First-principles data

We ran HSE06 on r²SCAN geometries on the recoil ejection of O from the surface of fluorinated monoclinic HfO2(-111), with 18.3 F per nm² (kick along the outward normal to the O atom, which has 3 O-Hf bonds to the surface and lies 1.84 Å below the highest atom, 1.31 nm² cell at 0 K) (remark: not checked against measurements) and found that its ΔE for removal of neutral O to infinity (all atoms frozen) is 9.54 eV. We ran r²SCAN+rVV10 on r²SCAN geometries on the recoil ejection of SiCl(NH2) from the surface of NH2/NH-terminated a-Si3N4, reconstructed, then dosed with HCl at 3.4 nm⁻² (SiCl(NH2) launched as a whole along the outward normal, its Si having 2 bonds to surface N and lying 1.89 Å below the outermost atom, 1.16 nm² surface cell, T = 0 K) (remark: not checked against measurements; a learned potential made the glass) and found that its ΔE for removal of neutral SiCl(NH2) to infinity (all atoms frozen) is 8.52 eV. When the recoil ejection of TiO from the surface of initially bare TiN(100), then modified (added O: 8.4 per nm²) (kick along the outward normal to the group TiO as a whole with ligands that it shared with its neighbours, which has 1 Ti-N, 3 Ti-O and 1 O-Ti bonds to the surface and whose Ti lies 0.25 Å below the highest atom, 0.71 nm² cell at 0 K) is calculated with PBEsol on r²SCAN geometries (remark: not checked against measurements), the ΔE for removal of neutral TiO to infinity (all atoms frozen) is 15.61 eV. We ran PBEsol on r²SCAN geometries on the recoil ejection of F from the surface of rearranged form of fluorinated rutile TiO2(110), with terminal F and bridging F (kick along the outward normal to the F atom, which has 1 F-Ti bond to the surface and is outermost, 1.15 nm² cell at 0 K) (remark: not checked against measurements) and found that its ΔE for removal of neutral F to infinity (all atoms frozen) is 6.09 eV. We ran PBEsol on r²SCAN geometries on the recoil ejection of MgF from the surface of F-modified MgO(100) (O → 2 F, 8.5 per nm²), initially bare (kick along the outward normal to the group MgF as a whole with ligands that it shared with its neighbours, which has 3 Mg-F, 1 Mg-O and 1 F-Mg bonds to the surface and whose Mg is outermost, 1.41 nm² cell at 0 K) (remark: not checked against measurements) and found that its ΔE for removal of neutral MgF to infinity (all atoms frozen) is 9.58 eV. When the recoil ejection of Cl from the surface of initially bare Cu(110), then modified (added Cl: 11.2 per nm²) (kick along the outward normal to the Cl atom, which has 2 Cl-Cu bonds to the surface and is outermost, 0.72 nm² cell at 0 K) is calculated with r²SCAN+rVV10 on r²SCAN geometries (remark: the same calculation in r2SCAN missed its lab check on differences between elements' cohesive energies), the ΔE for removal of neutral Cl to infinity (all atoms frozen) is 3.67 eV.